First-principles data

## corundum (Al<sub>2</sub>O<sub>3</sub>), C<sub>Al</sub>-Ca<sub>Al</sub> complex, spin-1/2 center with charge -1 and roughly C1 symmetry
HSE06 results
net spin on all the Al atoms: 0.03 electrons
net spin on all the C atoms: 0.70 electrons
net spin on all the Ca atoms: 0.00 electrons
net spin on all the O atoms: 0.27 electrons